Computed values

We ran HSE06 hybrid DFT on LaAgOS (101) [P4/nmm] (outermost layer S, subsurface AgO, from the bulk band edges) and found that its ionization potential is 5.82 eV. When interstitial copper (Cuᵢ) diffusion in L12 Cu₃Ag (path: the easiest) is calculated with r2SCAN on a learned potential's paths, the migration barrier is 0.16 eV. We ran r2SCAN with HSE06 band edges on an oxygen-for-fluorine substitution (O_F) in Ba(AsF₆)F [P-1] (site multiplicity 2, Wyckoff letter i, coordinates 0.13, 0.18, 0.58) and found that its transition level above valence band (+1/0) is 1.28 eV, its transition level below conduction band (+1/0) is 5.10 eV, its transition level above valence band (0/-1) is 2.66 eV and its transition level below conduction band (0/-1) is 3.73 eV. We ran r2SCAN meta-GGA on Sr₃Co(CN)₃ (10-10) [P6₃/m] (outermost layer N, subsurface Sr) and found that its surface energy is 0.61 J/m².